transition-state theory on rev-vdW-DF2//r2SCAN+rVV10 gives the reaction O-Hf(C5H5)2Cl* + H2O → O-Hf(C5H5)2(OH)* + HCl (co-reactant's ligand exchange; following O-H* + HfCp2Cl2 → O-Hf(C5H5)2Cl* + HCl; the grafted Hf is bonded to one O of the surface) on OH-terminated α-cristobalite SiO2(101), 4.9 single SiOH/nm² (1.63 nm² supercell) (remark: r2SCAN+rVV10 missed its lab check on barriers; a higher saddle may lie on the way; the products lie above the transition state) a log10 of the rate constant of crossing the barrier in s⁻¹ (from the adsorbed state, 300 °C) of 4.5 and a log10 of the rate constant of crossing the barrier in s⁻¹ (from the adsorbed state, 400 °C) of 5.7.
transition-state theory on rev-vdW-DF2//r2SCAN+rVV10 gives the reaction SiH3Cl(g) → SiH2Cl* + H* (dissociative adsorption; SiH2Cl goes to the Ge atom and H to the Si atom) at the two atoms of one dimer (bare Si and bare Ge) on H-terminated Si(001)-(2×1) except at the reaction site (2.36 nm² supercell) (remark: r2SCAN+rVV10 missed its lab check on barriers) a log10 of the rate constant of crossing the barrier in s⁻¹ (from the adsorbed state, 800 °C) of 11.1 and a log10 of the rate constant of crossing the barrier in s⁻¹ (from the adsorbed state, 1000 °C) of 11.3.
transition-state theory on HSE06-D3(BJ)//r2SCAN+rVV10 predicts that the reaction SiH3* → SiH2* + H* (decomposition of an adsorbed fragment; the group's H moves to a surface Si atom that is three or more bonds from its site, and its Si atom bonds to a surface Si atom that is two bonds from its site) at the two atoms of one dimer (Si-SiH3 and Si-H) on otherwise clean Si(001)-2×1, strained by −3.0% in its plane (2.22 nm² cell) (remark: r2SCAN+rVV10 missed its lab check on barriers; a state with two lone dangling bonds may have a lower, spin-polarized form) has a log10 of the rate constant of crossing the barrier in s⁻¹ (400 °C) of 3.6, a log10 of the rate constant of crossing the barrier in s⁻¹ (600 °C) of 5.5, a log10 of the rate constant of crossing the barrier in s⁻¹ (800 °C) of 6.7 and a log10 of the rate constant of crossing the barrier in s⁻¹ (1000 °C) of 7.5.